Calculated properties

r2SCAN meta-GGA gives an extra Fe atom in amorphous HfO2 (charge +2, mean over cells) (remark: a learned potential made the glass) a q_Bader(Fe) at the migration saddle of 1.33 e, a N↑ − N↓ at the saddle point of migration of 4 μB, a shortest interatomic distance to Fe at the migration transition state of 1.82 Å and an E_strain(TS) of the amorphous host, migration of 3.79 eV. r2SCAN meta-GGA gives a single interstitial Fe atom in a-Al2O3 (in the +2 charge state, mean over the most stable site of each cell) (remark: a learned potential made the glass) a net Bader charge of Fe of 1.39 e and a net magnetic moment (spin) of 4 μB. r²SCAN on r²SCAN+rVV10 geometries gives a Fe atom (in C4FeO4; bonded to 4 C, and to O of the surface) of the adsorbed product of the step Fe(CO)5 → Fe(CO)4* + CO on α-cristobalite SiO2(101) with 4.9 Q³ silanols/nm² (coverage 0.61 × 10¹⁴ cm⁻²) (remark: the product may have lower forms; less sure, as electrons probably drifted into a level that the hole pulls down) a Bader charge on Fe in the core-hole state, including the charge of the hole of 0.77 e and a change in adsorbate Bader electron population from the ground state to the core-hole state (overestimates electron transfer) of 0.10. r2SCAN meta-GGA gives Fe at an interstitial site (Fe_i) in NNb (P-6m2) a Fe Bader charge of -0.16 e, a Fe site moment, m(Fe) of 0.67 μB, a relaxation volume ΔV_rel of 14.2 Å³, a d_min(Fe-N) of 1.80 Å and a d_min(Fe-Nb) of 2.31 Å. r2SCAN meta-GGA predicts that Fe on Zr's site in ZrC (Fm-3m) has a Fe Bader charge of 1.13 e, a Fe site moment, m(Fe) of 2.87 μB, a relaxation volume ΔV_rel of -6.7 Å³ and a d_min(Fe-C) of 2.30 Å. r2SCAN meta-GGA gives Fe on Si's site in Mo3Si (Pm-3n) a Fe Bader charge of -0.10 e, a Fe site moment, m(Fe) of 2.79 μB, a relaxation volume ΔV_rel of 1.2 Å³ and a d_min(Fe-Mo) of 2.73 Å. r2SCAN meta-GGA predicts that Fe migration by the interstitial mechanism in ZrSi2 (Cmcm) (axes c < a < b) has a QTAIM charge of Fe in the ground-state configuration of -1.09 e, a Fe magnetic moment in the lowest-energy configuration of 0 μB, a ΔV_rel (ground state) of 8.5 Å³ and a closest Fe-Si contact in the lowest-energy structure of 2.20 Å.